First-principles data

At the r2SCAN+rVV10 level, a 2D form of 1T-tin diselenide (5-layer) shows a computed Eg^dir of 1.117 eV. Experimentally, bulk SnSe2 (CdI2 type (C6), P-3m1) has a smallest direct gap of 1.62 eV (direct transition, optical absorption).